Computed values

According to r2SCAN, RbCaAsO4 (space group Cmcm) has a splitting of the top two valence bands of 0.07 eV.
At the r2SCAN level, Pt5AgZn4 (space group P4/mmm) shows a ρλ figure of merit along the worst transport axis of 12.2 ×10⁻¹⁶ Ω m².